First-principles data

## RuO4 adsorbed on amorphous SiO2 with 4.1 Si-CH3 per nm², coverage 0.69 per nm², intact
r2SCAN+rVV10 results
remark: one small patch, and a learned potential made the glass; at best metastable, as a reacted form is lower in r2SCAN+rVV10
d_min(Ru_ads···O_surf), nonbonded: 3.36 angstrom
largest-magnitude change in Ru-O bond length on adsorption (signed): 0.004 angstrom